Calculated properties

| Formula | Space group | Case | Theory | Surface energy [J/m2] |
|---|---|---|---|---|
| ScNi | Pm-3m | (211) surface, no spin | r2SCAN meta-GGA | 1.61 |
| Nb2HfC2 | R-3m | (01-15) facet | r2SCAN meta-GGA | 2.20 |